Simulation summary

an added oxygen atom in amorphous Cu₅₀Zr₅₀ (mean across supercells) was studied in r2SCAN on a learned potential's geometries (remark: a learned potential made the glass), where its mean hop length along the easiest endless path equals 1.6 Å.